First-principles data

- HfZrTi2Cr8 (space group P3m1): PET-OMat-S (machine-learned potential) formation energy -0.07 eV per atom
- Ho3Tb5Ni2Tl2 (space group No. 216): PBE formation energy -0.31 eV per atom
- PtPdNi2Ge4 (space group Pm): SevenNet-0 (machine-learned potential) formation energy -0.40 eV per atom
- GeSc2Te4 (space group No. 160): rev-vdW-DF2 formation energy -0.87 eV per atom
- RuNi3Si8 (space group No. 123): r2SCAN formation energy -0.37 eV per atom
- Ni3Ag3Sn2 (space group No. 6): PET-OMat-S (machine-learned potential) formation energy 0.02 eV per atom
- Sc2ZrHfO7 (space group No. 36): PBE formation energy -3.27 eV per atom
- ordered Si0.5Ge0.5O2 (space group No. 65): PBE formation energy -2.00 eV per atom
- NaSnO3 (space group No. 99): SevenNet-0 (machine-learned potential) formation energy -1.22 eV per atom
- SrPbZrHfO6 (space group No. 82): PBE (remark: doubtful: it includes the strain energy of another functional's geometry) formation energy -2.89 eV per atom
- SnSiO3 (space group No. 155): PBE formation energy -1.57 eV per atom
- hafnium disulphide (space group No. 205): PBE formation energy -1.29 eV per atom
- TiMoN2 (space group No. 187): PBEsol formation energy -1.21 eV per atom
- bismuth antimonide (space group No. 225): PBE formation energy 0.04 eV per atom
- Zr4Nb2CN5 (space group No. 6): PBEsol formation energy -1.59 eV per atom
- 2H-silicon carbide, initialized in the wurtzite phase: r2SCAN (remark: doubtful: it includes the strain energy of another functional's geometry) formation energy -0.36 eV per atom [measured: SiC (phase not stated): formation enthalpy -15 kcal/mol (298 K)]
- Ga4TeSe3 (space group P-3m1), P-3m1 order with 0% unlike pairs: r²SCAN+D3(BJ) formation energy -0.59 eV per atom
- AgInFe4O8 (space group No. 216): rSCAN (remark: not the ground state; doubtful: it includes the strain energy of another functional's geometry) formation energy -1.44 eV per atom
- Pb2ZrTiO6 (space group Fm-3m): r2SCAN formation energy -2.60 eV per atom
- ordered Mg0.5Zn0.5Se (space group No. 156): r2SCAN (remark: doubtful: it includes the strain energy of another functional's geometry) formation energy -1.13 eV per atom
- LiPd2CrO4 (space group Pmmn): PBE+U formation energy -1.40 eV per atom
- MgCdNiO3 (space group Cmcm): WC (remark: doubtful: it includes the strain energy of another functional's geometry) formation energy -1.45 eV per atom
- ordered Sn0.5Ge0.5 (space group No. 13): PW91 (remark: doubtful: it includes the strain energy of another functional's geometry) formation energy 0.18 eV per atom
- BaHgF2Cl2 (space group R-3m): PBEsol formation energy -1.92 eV per atom
- PbTi2HfO6 (space group No. 123): MACE-MPA-0 (machine-learned potential) formation energy -2.52 eV per atom
- HfZrTi2Si8 (space group No. 38): SCAN (remark: doubtful: it includes the strain energy of another functional's geometry) formation energy -0.55 eV per atom
- cobalt(II) chloride (space group No. 12): PET-OMat-S (machine-learned potential) (remark: not the ground state; doubtful: it includes the strain energy of another functional's geometry) formation energy -0.74 eV per atom [measured: CoCl2 (CdCl2 type, R-3m): formation enthalpy -313 kJ/mol]
- CoFe (space group No. 227): r2SCAN (remark: doubtful: it includes the strain energy of another functional's geometry) formation energy 0.07 eV per atom
- epsilon-hafnium dihydride: MACE-MPA-0 (machine-learned potential) (remark: doubtful: it relaxed to a cell whose proportions differ from the given one's by over 8%) formation energy -0.56 eV per atom [measured: formation enthalpy -132.7 kJ/mol, or -0.4583 eV/atom]
- AlB3N3P (space group No. 156): LDA (remark: doubtful: it includes the strain energy of another functional's geometry) formation energy -1.04 eV per atom
- Cd2BiBr (space group No. 187): PBE formation energy -0.17 eV per atom
- CoNi2Sn6 (space group No. 164): PBE formation energy -0.14 eV per atom